Calculated properties

Cu₆ZnSn [Cmcm] by r²SCAN → ρ 8.81 g/cm3, signed distance to the hull of all other phases (positive above) 16 meV per atom, atomization energy per atom 3.53 eV/atom, density of states at the Fermi level 0.28 per eV per atom
SrTiO₂(TeO₃) [P1̄] by r²SCAN → ρ 4.85 g/cm3, signed distance to the hull of all other phases (positive above) 41 meV per atom, atomization energy per atom 5.41 eV/atom
Sc3RhB2 [Pbcm] by PBEsol → ρ 4.90 g/cm3, density of states at the Fermi level 0.70 per eV per atom
ScPtGe₂As₅ [P3m1] by r2SCAN+rVV10 → ρ 6.30 g/cm3, signed distance to the hull of all other phases (positive above) 225 meV per atom, atomization energy per atom 4.11 eV/atom, density of states at the Fermi level 0.22 per eV per atom
La7B [Cmcm] by r²SCAN → ρ 6.07 g/cm3, atomization energy per atom 4.27 eV/atom, density of states at the Fermi level 0.93 per eV per atom
CoRuBO₅ [P4/nmm] by r2SCAN+U → ρ 4.42 g/cm3, signed distance to the hull of all other phases (positive above) 212 meV per atom
BaIn₂ZrSe₆ [C2] by r²SCAN → ρ 5.03 g/cm3, signed distance to the hull of all other phases (positive above) 28 meV per atom, atomization energy per atom 4.10 eV/atom
CaMgRh₂O₅ [Pbam] by r²SCAN → ρ 6.02 g/cm3, signed distance to the hull of all other phases (positive above) 58 meV per atom, atomization energy per atom 5.10 eV/atom
Lu₃O₄ [Pnma] by r²SCAN → ρ 11.17 g/cm3, signed distance to the hull of all other phases (positive above) 146 meV per atom, atomization energy per atom 7.01 eV/atom
FePdSnGeS₄ [P1] by r2SCAN+rVV10 → ρ 4.92 g/cm3, signed distance to the hull of all other phases (positive above) 193 meV per atom, atomization energy per atom 3.99 eV/atom, density of states at the Fermi level 0.19 per eV per atom
CuHfSnO5 [Cc] by r2SCAN+rVV10 → ρ 7.68 g/cm3, signed distance to the hull of all other phases (positive above) 177 meV per atom, atomization energy per atom 5.77 eV/atom
LaSi₃As₅ [P2₁] by r2SCAN+rVV10 → ρ 4.78 g/cm3, signed distance to the hull of all other phases (positive above) 51 meV per atom, atomization energy per atom 4.22 eV/atom, density of states at the Fermi level 0.02 per eV per atom
CuSiO₃ [Pnma] by r2SCAN+U → ρ 3.97 g/cm3, signed distance to the hull of all other phases (positive above) 29 meV per atom
Dy₂Mn₃Co₇ [P6̄m2] by r²SCAN → ρ 8.61 g/cm3, signed distance to the hull of all other phases (positive above) 46 meV per atom, density of states at the Fermi level 0.58 per eV per atom
Ti₃CoN [Pm3̄m] by r²SCAN → ρ 5.40 g/cm3, signed distance to the hull of all other phases (positive above) 162 meV per atom, atomization energy per atom 5.59 eV/atom, density of states at the Fermi level 0.53 per eV per atom
BiAsS₃ [P2₁/c] by r2SCAN+rVV10 → ρ 5.28 g/cm3, signed distance to the hull of all other phases (positive above) 16 meV per atom, atomization energy per atom 3.26 eV/atom
TeSe₂ [P3₁] by r2SCAN+D4 → ρ 5.26 g/cm3, signed distance to the hull of all other phases (positive above) 12 meV per atom
Mo₂TcO₈ [C2/m] by r2SCAN+U → ρ 4.37 g/cm3, signed distance to the hull of all other phases (positive above) 23 meV per atom
Ga₂RuO₆ [P321] by r²SCAN → ρ 6.17 g/cm3, signed distance to the hull of all other phases (positive above) 86 meV per atom, atomization energy per atom 4.70 eV/atom, density of states at the Fermi level 0.24 per eV per atom
BaSe₂S [P4̄2₁m] by r2SCAN+rVV10 → ρ 4.96 g/cm3, signed distance to the hull of all other phases (positive above) 52 meV per atom, atomization energy per atom 3.91 eV/atom
NaMgSi3N5 [P21] by r²SCAN → ρ 3.17 g/cm3, signed distance to the hull of all other phases (positive above) 81 meV per atom, atomization energy per atom 5.27 eV/atom
Zn3ZrS5 [C2/m] by r2SCAN+rVV10 → ρ 3.96 g/cm3, signed distance to the hull of all other phases (positive above) 100 meV per atom, atomization energy per atom 4.08 eV/atom
FeNiAs₂ [P2₁/m] by r²SCAN → ρ 7.73 g/cm3, signed distance to the hull of all other phases (positive above) 38 meV per atom, atomization energy per atom 3.94 eV/atom, density of states at the Fermi level 0.46 per eV per atom
PrZrCl7 [P-1] by r2SCAN+rVV10 → ρ 3.07 g/cm3, signed distance to the hull of all other phases (positive above) 64 meV per atom
SmAgUO5 [P21/c] by r²SCAN → ρ 7.94 g/cm3
Ga2GeO5 [R-3m] by r²SCAN → ρ 4.92 g/cm3, signed distance to the hull of all other phases (positive above) 199 meV per atom, atomization energy per atom 4.76 eV/atom [lab value: Ga2GeO5 (Pnnm): density = 4.98 g/cm³]
Cr2Nb5O4 [I4/mmm] by r²SCAN → ρ 7.66 g/cm3, signed distance to the hull of all other phases (positive above) 46 meV per atom, atomization energy per atom 6.16 eV/atom, density of states at the Fermi level 0.40 per eV per atom
Fe₂Pd₃CuAl₆ [P3̄m1] by r²SCAN → ρ 6.78 g/cm3, signed distance to the hull of all other phases (positive above) 40 meV per atom, atomization energy per atom 4.47 eV/atom, density of states at the Fermi level 0.38 per eV per atom
V₂CS₂ [P3̄m1] by r²SCAN → ρ 4.19 g/cm3, signed distance to the hull of all other phases (positive above) 196 meV per atom, atomization energy per atom 5.43 eV/atom, density of states at the Fermi level 0.31 per eV per atom
ErZrSbO₅ [Pcca] by r2SCAN+rVV10 → ρ 7.26 g/cm3, signed distance to the hull of all other phases (positive above) 55 meV per atom
Na₂GeS₃ [Cmc2₁] by r²SCAN → ρ 2.38 g/cm3, signed distance to the hull of all other phases (positive above) 24 meV per atom, atomization energy per atom 3.46 eV/atom [lab value: Na2GeS3 (monoclinic, P21/c): density = 2.6 g/cm³ (calculated from lattice parameters, X-ray)]
K₂NaMnH₆ [P3̄m1] by r²SCAN → ρ 1.66 g/cm3, signed distance to the hull of all other phases (positive above) 16 meV per atom, atomization energy per atom 2.22 eV/atom